1. substitutional Pd on the W site in amorphous WN, site-averaged: PBEsol on r²SCAN geometries (remark: not checked against measurements; a learned potential made the glass; some hops differ from the host atom's; sites were chosen for an easy hop of the host's atom) binding energy to a neighbouring W vacancy (positive if they attract) -0.04 eV